alpha-Al2O3 (space group R-3c), Cl on O's site next to Zr on Al's site, charge +1, spin 1/2, about C1 symmetry, nucleus: Al with 5 O at 1.77 to 2.03 Å and 1 Cl at 2.13 Å, 4.09 Å from the atom with the most spin / r2SCAN on HSE06 geometries (remark: the sign means little, as η is near 1) / aluminum-27 nuclear quadrupole coupling eQV_zz/h -5.63 MHz
Si(001)/SiO2/ZrO2 stack, Si atom (bonded to 3 Si at 2.35 to 2.42 Å; 0.0 Å from the defect's centre; 0.6 Å into the Si from the Si/SiO2 interface at the channel's upper face) at a Si dangling bond (backed by three Si) (charge 0; spin moment 1 μB; 0.6 Å into the Si from the Si/SiO2 interface at the channel's upper face) in a stack / HSE06 (remark: one small model of the interface) / net charge on Si from ground-state IAO population analysis -0.04 e
wurtzite aluminum nitride, Ca replacing Al paired with Hf replacing Al, charge +1, spin 1/2, about C1 symmetry, nucleus: N with 3 Al at 1.90 to 1.94 Å and 1 Ca at 2.19 Å, with the most spin / DD-PBE0 on HSE06 geometries / ¹⁴N Fermi contact hyperfine constant 24.0 MHz / nitrogen-14 anisotropic hyperfine parameter (A∥ − a)/2 35.7 MHz / quadrupolar coupling constant C_Q for nitrogen-14 4.98 MHz / Voronoi atomic spin population ρ 0.746 electrons
monoclinic HfO2 (space group P21/c), La on Hf's site next to a vacancy of O, in its lowest form at each charge / HSE06 (remark: not checked against measurements) / change in charged-state formation energy at E_F = VBM, q = -1, hydrostatic ΔV/V = -1.5% 188 meV / change in charged-state formation energy at E_F = VBM, q = -1, hydrostatic ΔV/V = +1.5% -184 meV / E_form(ε_biax = -2%) − E_form(ε_biax = 0), (001) plane, q = -1, E_F = E_V 413 meV / E_form(ε_biax = +2%) − E_form(ε_biax = 0), (001) plane, q = -1, E_F = E_V -403 meV / change in defect formation energy at -1% strain under uniaxial stress along [100], charge state -1, Fermi level at the VBM 82 meV / change in defect formation energy at +1% strain under uniaxial stress along [100], charge state -1, Fermi level at the VBM -90 meV
HI* → H* + I* bond scission on Si-terminated NiSi2 (111) pre-covered with 6.9 I nm⁻², slab area 1.15 × 10⁻¹⁴ cm² per cell / harmonic transition-state theory on r2SCAN+rVV10//rev-vdW-DF2 (remark: the same calculation in rev-vdW-DF2 missed its lab check on clean surfaces' barriers) / log₁₀(k_−1/s⁻¹), reverse step, per site with θ = 1 for each reacting adsorbate, T = 300 °C 0.0
rhodium (Rh) (space group Fm-3m), cleavage through a sheet of Te on Rh sites in the (111) plane, 4.0 Te atoms/nm² (1 per 4 primitive surface cells), charge-neutral supercell, cleaved between atomic layers 2.19 Å apart / PBEsol on rescaled r2SCAN geometries (remark: not checked against measurements) / change in rigid work of separation per Te atom relative to the pure crystal -1.83 eV / maximum traction under rigid separation (estimated at the r2SCAN peak-traction opening) 28.7 GPa / relative shift of the maximum traction from the pure-crystal value, estimated at the opening of maximum traction in r2SCAN -24.2 %
protolytic elimination of HCl from RhCl3 + HBr to form RhBrCl2 in the gas phase / ωB97M-V//ωB97X-D3(BJ) / Eckart tunneling correction factor for the highest transition state at 100 °C 1 / Eckart tunneling correction factor for the highest transition state at 200 °C 1 / Eckart tunneling correction factor for the highest transition state at 300 °C 1 / Eckart tunneling correction factor for the highest transition state at 400 °C 1
CaF2(111) slab, reaction Ca* + 2 F* + Ga(NMe2)3(g) → Ca vacancy + CaF(NMe2)(g) + GaF(NMe2)2(g) at a top Ca atom (originally bonded to 7 F), periodic surface cell, 1.52 nm² in area / ωB97M-V//r2SCAN+rVV10 (remark: r2SCAN+rVV10 missed its lab check on which materials etch) / overall energy of reaction per atom etched 7.64 eV
polar o-ZrO2 co-doped with cation-site La (3.12%) and anion-site H (1.56%), fully relaxed, one Zr31LaO63H SQS, uniform switching through the tetragonal P4_2/nmc structure / PBEsol (remark: not checked against measurements) / activation barrier for ferroelectric switching 42.5 meV per formula unit / E_reversed − E_initial (dopants fixed in place) 11.3 meV per formula unit / P_s along c (ΔP/2) 51.5 μC cm⁻²
wurtzite GaN (space group P63mc), As on N's site next to Fe on Ga's site, in its lowest form at each charge / r2SCAN (remark: not checked against measurements) / min eig(P_ij), elastic dipole tensor, q = -1, E_F − E_VBM = 0 (positive for expansion) 21.2 eV / intermediate principal value of the elastic dipole tensor (positive = expansive) for charge state -1, Fermi level at the VBM 22.4 eV / largest principal elastic dipole component, q = -1, Fermi level referenced to and set at the VBM (positive sign for lattice dilation) 22.9 eV
Ta48C12N40 in amorphous form, melted and then quenched / LDA on PBEsol geometries (remark: some light atoms bonded to each other; a learned potential made the glass) / D(E_F) 0.32 states/(eV atom)
4H-silicon carbide (space group P63mc), vanadium replacing Si, 4H polytype, charge -1, spin 1, on the quasi-cubic site of Si, about C3v symmetry, nucleus: Si with 4 C at 1.84 to 1.90 Å, 3.09 Å from the atom with the most spin, mean of 6 alike / PBEsol on HSE06 geometries / Voronoi atomic spin population ρ 0.014 electrons
hydroxylated hexagonal La2O3(0001), with 10.0 OH per nm², Cl atom (bonded to 3 La of the surface) of reacted Cl2 (split into 2 × Cl (on La)), coverage 0.83 per nm² / r2SCAN ΔSCF on r2SCAN+rVV10 geometries (remark: not checked against measurements; one of several forms of this termination; the surface is metastable, as it has a lower form; other products may be lower; a little less sure, as it converged slowly) / Cl 2p3/2 core-level shift with respect to Cl bound to another Cl in gaseous Cl2 -5.85 eV / core-hole relaxation part of ΔE_B(Cl 2p3/2) w.r.t. Cl bound to a neighbouring Cl in gas-phase Cl2 -1.96 eV
Pd2Al3 (space group P-3m1), free-standing 1.17 nm thick (10-10) film, thickness 10 atomic layers, two Al-terminated surfaces, T = 300 K, I ∥ [1-210] / RPBE on rescaled r2SCAN geometries (remark: not checked against measurements) / ballistic conductance per width G/W at -0.2 eV relative to the Fermi level 7.07 G₀/nm / ballistic conductance per width G/W at -0.1 eV relative to the Fermi level 7.52 G₀/nm / ballistic conductance per width G/W at +0.1 eV relative to the Fermi level 7.29 G₀/nm / ballistic conductance per width G/W at +0.2 eV relative to the Fermi level 8.48 G₀/nm
otherwise clean GaAs(001)-c(4×4)β, reaction C(CH3)3* → H* + CH2C(CH3)2(g) (β-hydride elimination; the group's β H atom goes to a surface As atom that is two bonds from its site) at the two atoms of one dimer (As-C(CH3)3 and bare As), the dimer is the middle one of its block, 1.28 nm² cell / r2SCAN+rVV10 (remark: the saddle covers only part of the step) / E_ZPE(TS) − E_ZPE(initial state) -0.23 eV
zirconium silicate (ZrSiO4) (space group I41/amd), Y replacing Zr paired with Y replacing Zr, charge -1, spin 1/2, about Cs symmetry, nucleus: Y with 8 O at 2.22 to 2.47 Å, part of the defect, 2.47 Å from the atom with the most spin / PBEsol on HSE06 geometries / Voronoi atomic spin population ρ -0.004 electrons